Calculated properties

At the r2SCAN+rVV10 level, the platinum(100)/PrSF(001) interface (remark: this method failed a lab check: work of separation) shows a work of separation of 2.29 J/m².

According to r2SCAN+rVV10 with HSE06 band edges, a xenon(111)/SrMg2As2(0001) stack has a valence offset (film less substrate) of -4.63 eV and a conduction offset (film less substrate) of 0.482 eV.

At the r2SCAN+rVV10 level, Pm-3m ScAl3(111) on Pm-3m NbO(100), fit 2 shows a work of separation of 2.92 J/m², a shortest distance across of 2.41 Å and a contact potential of 0.861 eV.

At the r2SCAN+rVV10 level, monolayer HfSe2 on Os(0001) shows a unrelaxed work of separation of 1.26 J/m², a spacing of 2.44 Å, a work function of the contact of 5.46 eV and a change of vacuum level on adding the sheet of -0.654 eV.

According to r2SCAN+rVV10 with HSE06 band edges, Fm-3m Al(111) on R-3c Ba3W2O9(01-12) (remark: this method failed a lab check: a barrier's change between two metals on one substrate) has an electron barrier of 0.472 eV and a hole barrier of 4.45 eV.

According to r2SCAN with HSE06 band edges, the a-HfO2–AuIr interface (remark: a learned potential made the glass; doubtful) has a hole barrier of 3.16 eV.

According to r2SCAN+rVV10, the copper zinc silicon sulfide (010)/lithium iodide (110) interface, fit 2 has a work of separation of 0.520 J/m², a shortest distance across of 2.48 Å and an interface dipole of 0.389 eV.

According to r2SCAN+rVV10, the molybdenum(110)/MgPdF6(01-12) interface (remark: this method failed a lab check: work of separation) has a work of separation of 4.39 J/m².

At the r2SCAN+rVV10 with HSE06 band edges level, a molybdenum diselenide/palladium diselenide heterobilayer shows an electron barrier from the lower sheet into the upper of -0.130 eV.

At the r2SCAN+rVV10 with HSE06 band edges level, a tin monosulfide (100)/tetragonal lead titanate (210) stack shows a valence offset (film less substrate) of 0.892 eV and a conduction offset (film less substrate) of -0.737 eV.

At the r2SCAN+rVV10 level, the interface between palladium(111) and lithium oxide (111) (remark: this method failed a lab check: a work of adhesion's change between two substrates) shows a work of separation of 0.830 J/m², a work of adhesion (at most twice the metal's surface energy) of 0.828 J/m² and a contact angle of 124 degrees.

At the HSE06 with r2SCAN's spin-orbit shift level, a phosphorene/gallium selenide heterobilayer shows a computed lower sheet's gap of 2.98 eV and a computed upper sheet's gap of 1.55 eV.

According to r2SCAN+rVV10 with HSE06 band edges, a zinc oxide (11-20)/InGaN2(100) [wurtzite (11-20)] stack, fit 3 has a valence offset (film less substrate) of -0.964 eV and a conduction offset (film less substrate) of -0.0366 eV.

According to r2SCAN+rVV10 with HSE06 band edges, a titanium trialuminide (112) contact on monoclinic alumina(100) (remark: this method failed a lab check: a barrier's change between two metals on one substrate) has an electron barrier of 2.37 eV and a hole barrier of 4.27 eV.

According to r2SCAN+rVV10 with HSE06 band edges, a scandium trialuminide (110) contact on lutetium stannate (110) (remark: this method failed a lab check: a barrier's change between two metals on one substrate) has an electron barrier of 1.08 eV and a hole barrier of 3.37 eV.

According to r2SCAN+rVV10, the interface between copper(001) and BaO-terminated barium stannate (001) (remark: this method failed a lab check: a work of adhesion's change between two substrates) has a work of separation of 0.700 J/m², a work of adhesion (at most twice the metal's surface energy) of 0.703 J/m² and a contact angle of 131 degrees.

According to r2SCAN+rVV10, the BaB2Se6(001)/magnesium germanide (110) interface has a work of separation of 0.866 J/m², a shortest distance across of 2.41 Å and an interface dipole of 0.955 eV.

According to r2SCAN+rVV10, the cubic tantalum nitride (100)/potassium chloride (100) interface, fit 2 (remark: this method failed a lab check: work of separation) has a work of separation of 0.465 J/m².

According to r2SCAN+rVV10, the BaMg2Bi2(0001)/cubic cadmium selenide (110) interface has a work of separation of 0.705 J/m², a shortest distance across of 2.52 Å and an interface dipole of -1.20 eV.

At the r2SCAN+rVV10 level, P63/mmc Cd(0001) on Ia-3 Lu2O3(110) shows a shortest distance across of 2.36 Å and an interface dipole of 1.31 eV.

At the r2SCAN+rVV10 level, the lead iodide (0001) [4H polytype]/gallium arsenide (111)B interface shows a work of separation of 0.205 J/m², a shortest distance across of 2.94 Å and an interface dipole of -0.810 eV.

At the r2SCAN+rVV10 level, the cobalt distannide (110)/La10Si8O3(10-10) interface shows a work of separation of 2.47 J/m², a shortest distance across of 2.34 Å and a contact potential of 1.43 eV.

According to r2SCAN+rVV10 with HSE06 band edges, a XeIF7(112)/lithium chloride (100) stack, fit 2 has a valence offset (film less substrate) of -1.79 eV and a conduction offset (film less substrate) of -4.99 eV.

At the r2SCAN+rVV10 with HSE06 band edges level, a copper(100) contact on lanthanum nitride (100) (remark: this method failed a lab check: a barrier's change between two metals on one substrate) shows an electron barrier of -0.285 eV and a hole barrier of 0.927 eV.